Computed values

monoclinic CsKPtP2 (space group Pc) by r2SCAN => magnetic moment 0.00 μ_B/atom
FeTiCl5 (space group C2/m) by r2SCAN+U+rVV10 => magnetic moment 0.00 μ_B/atom
orthorhombic Na2PdC2 (space group Pnnm) by r2SCAN => magnetic moment 0.00 μ_B/atom
rhombohedral BeCrF6 (space group R-3) by r2SCAN+U => magnetic moment 0.25 μ_B/atom
orthorhombic NaScTi2O6 (space group Pmc21) by r2SCAN => magnetic moment 0.00 μ_B/atom
tetragonal BaNdMn2O5 (space group P4/mmm) by r2SCAN (remark: 4f moments left out) => magnetic moment 0.00 μ_B/atom
hexagonal Sc2Fe3Os (space group P63/mmc) by r2SCAN => magnetic moment 1.02 μ_B/atom
monoclinic titanium dioxide (space group C2/m) by r2SCANh => magnetic moment 0.00 μ_B/atom